Formula; Symmetry; Method; Bulk modulus B [GPa]
PbZrO₄; P2/c; DFT (r2SCAN); 151
barium thorate (BaThO₃); R-3; r2SCAN+rVV10; 86